Crystal, System, Theory, Remark, Result
hydroxylated monoclinic ZrO₂(1̄11) with 4.5 bridging OH nm⁻², "reaction MoCl5 → MoCl4* + Cl* at a full inhibitor layer of (dimethylamino)trimethylsilane (bound by SiMe3(NMe2) + H* → SiC3H9* + C2H7N; 3.0 per nm²), less one molecule per cell,, 1.33 nm² supercell, gas pressure 10 Pa", transition-state theory on r2SCAN+rVV10, "not checked against measurements; other bonds change too; the product can fall back, so it assumes a further step that takes 1 s; with estimated vibrations", "log10 of the net turnover frequency in s⁻¹ at 250 °C, neglecting competing reactions -0.6; log10 of the net turnover frequency in s⁻¹ at 400 °C, neglecting competing reactions -0.7; log10 of the net turnover frequency in s⁻¹ at 550 °C, neglecting competing reactions -2.9"
clean Mo(110), "reaction MoCp2H2 → MoH(C5H5)2* + H* (MoCp2H2 = bis(cyclopentadienyl)dihydridomolybdenum) at a full inhibitor layer of (dimethylamino)trimethylsilane (bound by SiMe3(NMe2) → SiC5H14N* + ½ H2; 2.0 per nm²), less one molecule per cell,, 1.54 nm² supercell, gas pressure 10 Pa", transition-state theory on r2SCAN+rVV10, "not checked against measurements; from a constrained structure, not a true saddle; the true top may be higher; with estimated vibrations", "log10 of the net turnover frequency in s⁻¹ at 150 °C, neglecting competing reactions 4.2; log10 of the net turnover frequency in s⁻¹ at 250 °C, neglecting competing reactions 4.2; log10 of the net turnover frequency in s⁻¹ at 350 °C, neglecting competing reactions 4.1"
TiN(100) (clean surface), "reaction RuCp2 → C10H9Ru* + H* (by C-H scission, with the H going to the surface's N; RuCp2 = bis(cyclopentadienyl)ruthenium) at a full inhibitor layer of butanethiol (bound by BuSH → C4H9S* + ½ H2; 5.6 per nm²), 1.78 nm² supercell, gas pressure 10 Pa", transition-state theory on r2SCAN+rVV10, "not checked against measurements; from a constrained structure, not a true saddle; the final products' energy is unknown; the inhibitors move aside, over an unknown barrier; the reference layer relaxed to a lower form; with estimated vibrations", "log10 of the net turnover frequency in s⁻¹ at 150 °C, neglecting competing reactions -73.0; log10 of the net turnover frequency in s⁻¹ at 250 °C, neglecting competing reactions -59.0; log10 of the net turnover frequency in s⁻¹ at 350 °C, neglecting competing reactions -49.4"
amorphous SiO₂ with 4.1 OH per 100 Å² of surface, "reaction O-H* + AlMe3 → O-AlMe2* + CH4 (AlMe3 = trimethylaluminium), 1.45 nm² supercell, gas pressure 10 Pa", transition-state theory on optB88-vdW//r2SCAN+rVV10, r2SCAN+rVV10 missed its lab check on sticking probabilities; one patch of a glass that a learned potential made; the slab has a lower form, "log10 of the net turnover frequency in s⁻¹ at 150 °C, neglecting competing reactions 4.5; log10 of the net turnover frequency in s⁻¹ at 250 °C, neglecting competing reactions 4.4; log10 of the net turnover frequency in s⁻¹ at 350 °C, neglecting competing reactions 4.4; log10 of the net turnover frequency in s⁻¹ at 450 °C, neglecting competing reactions 4.3"
bare W(110), "reaction MoF6 → MoF5* + F* at a full inhibitor layer of trimethoxy(propyl)silane (bound by Si(nPr)(OMe)3 → SiC5H13O2* + CH2O* + ½ H2; 2.0 per nm²), less one molecule per cell,, 1.48 nm² cell, gas at 10 Pa", transition-state theory on optB88-vdW//r2SCAN+rVV10, "not checked against measurements; from a constrained structure, not a true saddle; other bonds change too; the reference layer relaxed to a lower form; with estimated vibrations", "log10 of the net turnover frequency in s⁻¹ at 250 °C, neglecting competing reactions 4.2; log10 of the net turnover frequency in s⁻¹ at 400 °C, neglecting competing reactions 4.1; log10 of the net turnover frequency in s⁻¹ at 550 °C, neglecting competing reactions 4.1"
bare Cu(111), "reaction Ru(tmm)(CO)3 → Ru(tmm)(CO)2* + CO* (Ru(tmm)(CO)3 = tricarbonyl(trimethylenemethane)ruthenium) at a full inhibitor layer of methanethiol (bound by MeSH → CH3S* + ½ H2; 6.1 per nm²), less one molecule per cell,, 1.48 nm² cell, gas at 10 Pa", transition-state theory on optB88-vdW//r2SCAN+rVV10, "not checked against measurements; a spectator ligand has slipped on or left its metal; an unconfirmed saddle; the inhibitors move aside, over an unknown barrier; the product can fall back, so it assumes a further step that takes 1 s; the top may be a constrained point on the way into the layer; with estimated vibrations", "log10 of the net turnover frequency in s⁻¹ at 150 °C, neglecting competing reactions -25.2; log10 of the net turnover frequency in s⁻¹ at 250 °C, neglecting competing reactions -22.9; log10 of the net turnover frequency in s⁻¹ at 350 °C, neglecting competing reactions -21.4"
"a-Si₂N₂O with NH₂, OH and NH surface densities of 1.7, 3.4 and 3.4 nm⁻²", "reaction O-H* + PCl3 → O-PCl2* + HCl, 1.18 nm² supercell, gas pressure 10 Pa", transition-state theory on r2SCAN+rVV10, this method missed its lab check on sticking probabilities; its edge-sharing tetrahedra may be unusually reactive; one patch of a glass that a learned potential made; the adsorbed by-product has given its proton to another atom; the slab has a lower form; with estimated vibrations, "log10 of the net turnover frequency in s⁻¹ at 150 °C, neglecting competing reactions -7.5; log10 of the net turnover frequency in s⁻¹ at 250 °C, neglecting competing reactions -6.3; log10 of the net turnover frequency in s⁻¹ at 350 °C, neglecting competing reactions -5.4; log10 of the net turnover frequency in s⁻¹ at 450 °C, neglecting competing reactions -4.8"
"OH/NH-covered β-Si₃N₄(0001), with 6.0 OH nm⁻² and 6.0 NH nm⁻²", "reaction O-H* + Hf(NMe2)4 → O-Hf(NMe2)3* + HNMe2 (Hf(NMe2)4 = tetrakis(dimethylamido)hafnium) at a full inhibitor layer of (dimethylamino)trimethylsilane (bound by SiMe3(NMe2) + H* → SiC3H9* + C2H7N; 2.0 per nm²), less one molecule per cell,, 1.50 nm² supercell, gas pressure 10 Pa", transition-state theory on HSE06-D3(BJ)//r2SCAN+rVV10, "not checked against measurements; from a constrained structure, not a true saddle; the slab has a lower form; with estimated vibrations", "log10 of the net turnover frequency in s⁻¹ at 150 °C, neglecting competing reactions 4.1; log10 of the net turnover frequency in s⁻¹ at 250 °C, neglecting competing reactions 4.1; log10 of the net turnover frequency in s⁻¹ at 350 °C, neglecting competing reactions 4.0"
clean Ru(101̄0), "reaction HfCl4 → HfCl3* + Cl*, 0.92 nm² supercell, gas pressure 10 Pa", transition-state theory on rev-vdW-DF2//r2SCAN+rVV10, "this method missed its lab check on sticking probabilities; its electronic state is in doubt; r2SCAN+rVV10's magnetism here may be an artefact; the product can fall back, so it assumes a further step that takes 1 s", "log10 of the net turnover frequency in s⁻¹ at 150 °C, neglecting competing reactions -1.2; log10 of the net turnover frequency in s⁻¹ at 250 °C, neglecting competing reactions -0.8; log10 of the net turnover frequency in s⁻¹ at 350 °C, neglecting competing reactions -0.6; log10 of the net turnover frequency in s⁻¹ at 450 °C, neglecting competing reactions -0.4"
amorphous Ta₂O₅ with 4.7 OH per 100 Å² of surface, "reaction SiMe3(NMe2) → SiC5H15N(H)* (in which the surface's O-H bond parts, with what it took from the surface in brackets; SiMe3(NMe2) = (dimethylamino)trimethylsilane), 1.27 nm² supercell, gas pressure 10 Pa", transition-state theory on rev-vdW-DF2//r2SCAN+rVV10, "this method missed its lab check on sticking probabilities; no saddle was found; one patch of a glass that a learned potential made; the product can fall back, so it assumes a further step that takes 1 s; the slab has a lower form", "log10 of the net turnover frequency in s⁻¹ at 150 °C, neglecting competing reactions -0.2; log10 of the net turnover frequency in s⁻¹ at 250 °C, neglecting competing reactions -2.9; log10 of the net turnover frequency in s⁻¹ at 350 °C, neglecting competing reactions -4.7; log10 of the net turnover frequency in s⁻¹ at 450 °C, neglecting competing reactions -6.0"
amorphous HfO2 with 6.7 OH per nm², "reaction Hf(NMe2)4 → HfC8H24N4(H)* (in which the surface's O-H bond parts, with what it took from the surface in brackets; Hf(NMe2)4 = tetrakis(dimethylamido)hafnium) at a full inhibitor layer of bis(dimethylamino)dimethylsilane (bound by SiMe2(NMe2)2 + H* → SiC4H12N* + C2H7N; 1.7 per nm²), 1.19 nm² cell, gas at 10 Pa", transition-state theory on HSE06-D3(BJ)//r2SCAN+rVV10, "not checked against measurements; a product has no bond to the surface, and might desorb; one patch of a glass that a learned potential made; the product can fall back, so it assumes a further step that takes 1 s; with estimated vibrations", "log10 of the net turnover frequency in s⁻¹ at 150 °C, neglecting competing reactions -18.7; log10 of the net turnover frequency in s⁻¹ at 250 °C, neglecting competing reactions -19.1; log10 of the net turnover frequency in s⁻¹ at 350 °C, neglecting competing reactions -19.4"
amorphous Al2O3 with 7.2 OH per nm², "reaction O-H* + MoCp2H2 → O-MoH2(C5H5)* + CpH (MoCp2H2 = bis(cyclopentadienyl)dihydridomolybdenum) at a full inhibitor layer of acetic acid (bound by AcOH + OH* → C2H3O2* + H2O; 5.4 per nm²), 1.11 nm² cell, gas at 10 Pa", transition-state theory on ωB97M-V//r2SCAN+rVV10, not checked against measurements; one patch of a glass that a learned potential made; the reference layer relaxed to a lower form; the slab has a lower form; with estimated vibrations, "log10 of the net turnover frequency in s⁻¹ at 150 °C, neglecting competing reactions -45.6; log10 of the net turnover frequency in s⁻¹ at 250 °C, neglecting competing reactions -37.1; log10 of the net turnover frequency in s⁻¹ at 350 °C, neglecting competing reactions -31.2"